Computed values

According to r2SCAN+rVV10 with HSE06 band edges, the YOI/ZrSe$_2$ vdW heterojunction has a conduction band offset ΔE$_c$ (positive if lower in ZrSe$_2$) of 2.50 eV. At the r2SCAN+rVV10 with HSE06 band edges level, the InOBr/Bi$_2$Se$_3$ vdW heterojunction shows a conduction band offset ΔE$_c$ (positive if lower in Bi$_2$Se$_3$) of 1.13 eV. At the r2SCAN+rVV10 with HSE06 band edges level, the ZrNI/ZrNBr vdW heterojunction shows a conduction band offset ΔE$_c$ (positive if lower in ZrNBr) of 0.232 eV. At the r2SCAN+rVV10 with HSE06 band edges level, the MoSSe/WSi$_2$N$_4$ vdW heterojunction shows a conduction band offset ΔE$_c$ (positive if lower in WSi$_2$N$_4$) of -0.654 eV.